Calculations on NiGdO3 (space group R-3c) with DFT-PBEsol yield an average DOS within approximately ±0.4 eV of the Fermi level of 0.325 states/eV per atom, a spin polarization near the Fermi level of -10.71 %, a Hill shear modulus of 70.41 GPa, a Young's modulus E in the Hill approximation of 189.2 GPa, an elastic stiffness constant C11 of 305.6 GPa and an elastic stiffness constant C12 of 181.9 GPa.

Calculations on the (10-10) facet of hexagonal YH3O3 (t_film = 10.8 Å) with SCAN yield an ionisation energy of 5.95 eV.

Calculations on the (110) facet of Al3Pd2Co (space group P4/mmm) (t_film = 8.2 Å) with hybrid DFT (HSE06) yield a net magnetization of 0.23 μB/atom.

With hybrid DFT (HSE06), we obtain for Cu substituting for Pt in YbPt2 (space group Fd-3m) (1 in 16) (remark: doubtful: it includes the strain energy of another functional's geometry) a ΔE_sub of 0.97 eV.

Calculations on the V_In^{0} defect (site 6 of 6) in In6ZnGeN8 (space group Pm) (relative to the pure elements, supercell of 32 atoms) with PET-OMat-S+D3(BJ) (machine-learned potential) yield a formation energy of 6.12 eV.

Calculations on KRbSe5 (space group Cm) with rev-vdW-DF2 yield a computed lowest direct bandgap of 1.095 eV.

Calculations on NbTiSb (space group P4/nmm) with r2SCAN+SOC yield an average DOS within approximately ±0.2 eV of the Fermi level of 0.507 states/eV per atom.

Calculations on the (100) surface of LaRu2SiAs (space group I4mm) (10.5 Å film) with DFT (r2SCAN) yield an average DOS within approximately ±0.2 eV of the Fermi level of 0.483 states/eV per atom.

With PET-MAD-S 1.6 (machine-learned potential), we obtain for Sn4Au3Ag3Sb4 (space group P-1) a Debye characteristic temperature from elastic data of 149.5 K.

With hybrid DFT (HSE06), we obtain for CaC6 (space group P63/mmc) an average DOS within approximately ±0.4 eV of the Fermi level of 0.166 states/eV per atom.

Calculations on the Pd_Cu defect in CuNiCo4 (space group P-6) (sublattice concentration 1/6) with AM05 (remark: doubtful: it includes the strain energy of another functional's geometry) yield a ΔE_sub of -0.08 eV.

Calculations on a sheet of Mo3Re2S10 (space group Cm) (2 layers) with r2SCAN+D3(BJ) yield an ionisation energy of 4.52 eV.

With MACE-MPA-0 (machine-learned potential), we obtain for the (100) surface of YCo2BGe (space group I4mm) (7.4 Å film) an E_surf of 1.79 J/m2.

With PBEsol+DMFT, we obtain for Ru2Sr3LiO9 (space group P-3) a largest lasting magnetic moment of any d shell in the paramagnetic regime of 1.238 μB and a largest instantaneous d-electron local moment of 2.030 μB.

Calculations on the (10-10) surface of Ti2Co3Si (space group P63/mmc) (8.3 Å film) with optB88-vdW yield a work function Φ of 3.87 eV.

Calculations on the (100) facet of SrO2 (space group Immm) (t_film = 18.9 Å) with HISS yield an EA of 0.73 eV.

Calculations on a sheet of TaNbAgS4 (space group P3m1) (1 layer) with r2SCAN+D3(BJ)-ATM yield a cleavage energy of 0.36 J/m2.

Calculations on the (110) facet of Al4Co5Fe (space group P4/mmm) (t_film = 4.0 Å) with DFT (r2SCAN) (remark: doubtful) yield an E_surf of 2.36 J/m2.

Calculations on the V_Ga^{0} defect (site 2 of 2) in AlGa2In5N8 (space group P3m1) (calculated in a cell of 48 atoms) with BEEF-vdW yield a total magnetization of the cell of 3 μB and a max. atomic spin moment m_s of 0.505 μB.

With HISS, we obtain for a two-dimensional crystal of Mn2GeBr6 (space group C2/m) (2L) a harmonic average of the effective mass of holes over crystal directions of 1.077 mₑ and a max. atomic spin moment m_s of 4.693 μB.

With PET-OMat-S (machine-learned potential), we obtain for the V_As^{0} defect (next to 1 B) in AlB6P5As2 (space group Cm) (relative to the pure elements, supercell of 42 atoms) a formation energy of -1.14 eV.

With PBEsol+DMFT, we obtain for the (101) facet of ZnRh3Cr2 (space group P4/mmm) (t_film = 5.7 Å) a largest lasting magnetic moment of any d shell in the paramagnetic regime of 4.264 μB and a largest instantaneous d-electron local moment of 4.367 μB.

Calculations on Se substituting for Te in Nb5Te4 (space group I4/m) (1 in 12) with r2SCAN-L yield an average DOS within approximately ±0.4 eV of the Fermi level of 0.641 states/eV per atom.

Calculations on Ni8Te (space group I4/mmm) with DFT (LDA) yield an average DOS within approximately ±0.2 eV of the Fermi level of 1.609 states/eV per atom, a spin polarization near the Fermi level of -27.11 % and a max. atomic spin moment m_s of 0.201 μB.

Calculations on Sc4BBr3Cl2 (space group C2/m) with r2SCAN+SOC yield an average DOS within approximately ±0.2 eV of the Fermi level of 0.419 states/eV per atom.

Calculations on CoZnSb (space group F-43m) with rMS-RPBEl yield an average DOS within approximately ±0.4 eV of the Fermi level of 0.728 states/eV per atom.

With r2SCAN+rVV10, we obtain for the In_Ir defect in Sn2Ir (space group Fm-3m) (sublattice concentration 1/8) an average DOS within approximately ±0.4 eV of the Fermi level of 0.317 states/eV per atom.

With TM, we obtain for SiGe7 (space group Cm) (remark: doubtful: it includes the strain energy of another functional's geometry) a ΔE_mix vs. P63/mmc Si and P63/mmc Ge of 5.775 meV atom⁻¹.

Calculations on the (100) surface of Cu2Ru3O8 (space group C2/m) (9.4 Å film) with DFT (r2SCAN) yield a net magnetization of 0.15 μB/atom.

Calculations on AlRu2BiO6 (space group R3) with AM05 yield an average DOS within approximately ±0.4 eV of the Fermi level of 0.573 states/eV per atom, a spin polarization near the Fermi level of -39.59 % and a max. atomic spin moment m_s of 0.825 μB.

Calculations on the (010) facet of Ga2PtCa (space group Cmcm) (t_film = 10.1 Å) with DFT (r2SCAN) yield an E_surf of 0.87 J/m2.

Calculations on the V_Ga^{0} defect in GaIn3As3Sb (space group R3m) (relative to the pure elements, supercell of 32 atoms) with DFT (r2SCAN) (remark: doubtful) yield a formation energy of 2.73 eV.